Simulation summary

Formula; Space group; Theory; Modulus of rigidity (G) [GPa]; Young's modulus E [GPa]; Poisson's ratio; ρ [g/cm^3]; Bulk modulus (K) [GPa]; Universal anisotropy factor A_U
KSn; I41/acd; r²SCAN; 9.2; 22.8; 0.24; 3.42; 14.5; 0.08